- Ru3ThC (No. 221), (100) face: r2SCAN specific surface energy 2.16 J/m²
- ThCr2Si2-type Pd2SrSb2 (No. 139), (105) face: r2SCAN specific surface energy 0.59 J/m²
- ZnAgSr3 (No. 11), (101) face: r2SCAN specific surface energy 0.47 J/m²
- Ta4HfBa3O15 (No. 7), (010) face: r2SCAN specific surface energy 1.27 J/m²